Simulation summary

La₃Cu₂Si₄ in No. 12 by r²SCAN (remark: metallic, and in good metals electrons carry most of the heat) → Pugh's ductility index (B/G) 1.48, P-wave velocity VP 5.54 km/s, S-wave velocity VS 3.31 km/s, mean sound velocity vm 3.66 km/s, Debye temperature TD 392 K, glass limit of κ_lat 0.87 W/m·K
NbVTe4 in P2/m by r2SCAN+rVV10 (remark: metallic, and in good metals electrons carry most of the heat) → Pugh's ductility index (B/G) 1.65, P-wave velocity VP 2.93 km/s, S-wave velocity VS 1.69 km/s, mean sound velocity vm 1.88 km/s, Debye temperature TD 186 K, glass limit of κ_lat 0.39 W/m·K